DFT results

Calculations on Ru3NiAl4 (I4/mmm, no. 139) with DFT (r2SCAN) yield a density of states within about 0.4 eV of the Fermi level of 0.419 states/eV per atom.

With DFT (r2SCAN), we obtain for a (001)-oriented slab of LiYbO2 (about 7 Å thick, with Er for the outermost Yb) (remark: doubtful: the cell isn't fully relaxed; 4f levels left out) an ionization energy of 4.16 eV.